First-principles data

| Formula | Case | Theory | Remark | Stiffness coefficient C11 [GPa] | Stiffness coefficient C22 [GPa] | Stiffness coefficient C33 [GPa] | Stiffness coefficient C23 [GPa] | Stiffness coefficient C13 [GPa] | Stiffness coefficient C12 [GPa] |
|---|---|---|---|---|---|---|---|---|---|
| polar orthorhombic (Pca21) HfO2 with Ca on 6.25% of the cation sites and compensating vacancies on 3.12% of the O sites | (111) film at +2% biaxial strain, one quasi-random Hf30Ca2O62 cell, single domain, axis 1 the long one and 3 along the polarization as counted from fluorite | r²SCAN | not checked against measurements | 253 | 358 | 367 | 110 | 68 | 93 |